At the TASK level, C₁₆Cl₈N₂ (P1̄) shows an electron effective mass of 4.51 m₀.
According to r²SCAN+SOC, MnC₁₈N₅H₁₆O₄ (P1̄) (remark: doubtful) has an electron effective mass of 2.97 m₀.
At the DFT-r2SCAN level, BaAl₂ZrO₆ (P2₁/c) (biaxial ε∥ = -2.4%, (001) plane) shows an electron effective mass of 0.88 m₀.
At the DFT-r2SCAN level, ZrO2 (Pca21) (+1.5% shear strain between [010] and [100]) (remark: doubtful) shows an electron effective mass of 1.91 m₀.